{"compound": "[Ti(C₉H₆NO)(OH)₃(H₂O)]⁰(aq)", "system": "octahedral, singlet, ligand bound by 1 phenolic O and 1 ring N; ligand, in any protonation state: 8-hydroxyquinolinate", "method": "B3LYP-D4/C-PCM with 12 explicit outer waters", "mean bond length from Ti to the ligand's phenolic O [Å]": 2.019, "mean bond length from Ti to the ligand's ring N [Å]": 2.254, "mean bond length from Ti to hydroxide [Å]": 1.854, "mean bond length from Ti to water [Å]": 2.198, "number of hydrogen bonds donated to the outer waters": 5, "number of hydrogen bonds accepted from the outer waters": 4}